Task: estimate the r2SCAN meta-GGA result for PbHg4SeTe4 in R3m.
Answer: volume 36.3 Å³/atom

Q: What does SevenNet-0 (machine-learned potential) give for RbNa2As in R-3m (remark: doubtful: it relaxed to a cell whose proportions differ from the given one's by over 8%)?
A: The formation energy is -0.33 eV/atom.

Q: What does HISS give for Zr$_{3}$Zn in Pmmm (remark: doubtful)?
A: The mean Fermi velocity is 3.087 10⁵ m/s.

Task: estimate the r2SCAN meta-GGA result for Cu$_{5}$In in P$\bar{6}$2m.
Answer: volume 13.0 Å³/atom

Q: What does HSE06 hybrid DFT give for V$_{2}$Ni$_{3}$ in I4/mmm (remark: without LO-TO splitting)?
A: The highest zone-center phonon frequency is 309 cm-1.

Q: What does r²SCAN+D4 give for Li2InGaSe4 in I-4 (at 4.5 GPa)?
A: The mean electronic relative permittivity is 5.495, the long-wavelength refractive index (mean over directions) is 2.344 and the birefringence (extraordinary less ordinary index) is 0.058.

Q: What does rMS-RPBEl give for LiCd$_{2}$InSe$_{2}$S$_{2}$ in Fmm2?
A: The formation energy is -0.72 eV/atom.

Task: estimate the PET-OMat-S (machine-learned potential) result for BaPd$_{2}$Al in Pmmn.
Answer: bulk modulus 46 GPa

Task: estimate the DFT-LDA result for Li$_{2}$Mg$_{2}$TlGaO$_{6}$ in C2.
Answer: computed band gap 1.72 eV

Q: What does DFT (PBEsol) give for KCoO$_{2}$ in P4/nmm (under biaxial strain of +2% in the (001) plane) (remark: not the ground state; doubtful: the gap is so narrow that the bands may be crossed or inverted)?
A: The computed band gap is 0.09 eV.

Q: What does HSE06 hybrid DFT give for ordered Mg$_{0.5}$Hg$_{0.5}$Te in Pmn2$_{1}$?
A: The lowest optical phonon at the zone centre (negative if imaginary) is 24.15 cm⁻¹.

Q: What does HSE06 hybrid DFT give for RhPdZnGe in P4mm?
A: The computed band gap is 0.00 eV.